GGA-PBEsol gives Li<sub>4</sub>H<sub>3</sub>Cl (Pm-3m, No. 221) an effective mass of electrons of 0.53 m_0.
GGA-PBEsol predicts that BaCu2Se2 (I4/mmm) (-1% biaxial strain in the (001) plane) (remark: doubtful: the gap is so narrow that the bands may be inverted) has an effective mass of electrons of 0.13 m_0.
MS2 gives InGaN<sub>2</sub> (P-4m2, No. 115) (remark: doubtful: the gap is so narrow that the bands may be inverted) an effective mass of electrons of 0.04 m_0.
r²SCAN predicts that beta-NaN<sub>3</sub> (+3% uniaxial deformation along [11-20]) (remark: doubtful: the cells may differ in a second way, such as a distortion that only some of them made, so their differences needn't come from the stated change) has an effective mass of electrons of 1.04 m_0.
TASK predicts that CsAu (Pm-3m, No. 221) ((110)-plane biaxial strain: +1.2%) (remark: doubtful) has an effective mass of electrons of 0.28 m_0.
r2SCAN+rVV10 predicts that Sc2InN3 (I4/mmm) has an effective mass of electrons of 0.33 m_0.
LAK predicts that fluorite CeO<sub>2</sub> (-1% uniaxial deformation along [111]) (remark: doubtful) has an effective mass of electrons of 3.52 m_0.
GGA-PBE predicts that zinc blende ZnS (F-43m, No. 216) (under 2.5 GPa) has an effective mass of electrons of 0.18 m_0. When ZnS (cubic, F-43m) at ambient pressure is measured, the electron mass is 0.34 m_e.
GGA-PBEsol predicts that Ga<sub>2</sub>AlP<sub>2</sub>Sb (I-4m2, No. 119) has an effective mass of electrons of 0.10 m_0.
GGA-PBEsol gives BN (F-43m) (at 4 GPa) an effective mass of electrons of 0.38 m_0.
PBE+D3(BJ) gives Mg<sub>2</sub>ZnO<sub>3</sub> (I4/mmm, No. 139) ((001)-plane biaxial strain: +2.25%) an effective mass of electrons of 0.29 m_0.
PBEsol+D3 predicts that NaH (Fm-3m) has an effective mass of electrons of 0.45 m_0.
GGA-PBE predicts that MgCdSe<sub>2</sub> (R-3m, No. 166) has an effective mass of electrons of 0.23 m_0.
GLLB-SC gives SrAlGeH (P3m1) (+2% biaxial strain in the (0001) plane, other dimensions held) an effective mass of electrons of 0.24 m_0.
GGA-PBE gives rock salt SrSe (-1.6% uniaxial deformation along [110]) (remark: doubtful) an effective mass of electrons of 0.38 m_0.
GGA-PBEsol predicts that Cs<sub>3</sub>KCl<sub>4</sub> (Pm-3m, No. 221) has an effective mass of electrons of 0.43 m_0.
GGA-PBEsol predicts that AlB<sub>2</sub>N<sub>2</sub>P (I-4m2, No. 119) has an effective mass of electrons of 0.33 m_0.
r²SCAN predicts that NaCl-type NaI has an effective mass of electrons of 0.28 m_0.
mBJ gives cubic CsSrCl<sub>3</sub> an effective mass of electrons of 0.79 m_0.
mBJ predicts that 2H-ZnSe (under 0.5 GPa) has an effective mass of electrons of 0.20 m_0. In experiments on ZnSe (zincblende) at ambient pressure, the electron mass is 0.17 m_e (density-of-states).
RPBE gives FeSeS (P2<sub>1</sub>2<sub>1</sub>2, No. 18) (2/2 superlattice) an effective mass of electrons of 1.49 m_0.
r²SCAN predicts that CsNaS (P4/nmm, No. 129) has an effective mass of electrons of 0.63 m_0.
GGA-PBEsol predicts that InB3N4 (P-43m) has an effective mass of electrons of 0.93 m_0.
GGA-PBE gives δ-HAlO<sub>2</sub> (Pmn2<sub>1</sub>, No. 31) ((001)-plane biaxial strain: -1.5%) an effective mass of electrons of 0.39 m_0.